Within r2SCAN meta-GGA, the neutral point defect Pb_S in Pb₆S₂SeTe₃ (space group C2/m, no. 12) (36-atom cell, from the pure elements) (remark: doubtful) is found to have a defect formation enthalpy ΔH_f of 2.52 eV.

Within r2SCAN meta-GGA, a neutral Si-on-Ni antisite (next to 5 Si and 3 V) in VNi2Si3 (space group R3m) (24-atom cell, from the pure elements) is found to have a defect formation enthalpy ΔH_f of 2.01 eV.

A neutral O interstitial in Ga6PAs3Sb2 (space group C222) (24-atom cell, from the pure elements) was studied in TM (remark: doubtful: it includes the strain energy of another functional's geometry), where its defect formation enthalpy ΔH_f equals -1.69 eV.

Within mBEEF, the neutral point defect Va_Te in ordered ScTe₀.₅S₀.₅ (space group R3m, no. 160) (28-atom cell, from the pure elements) (remark: doubtful: it includes the strain energy of another functional's geometry) is found to have a defect formation enthalpy ΔH_f of 3.43 eV.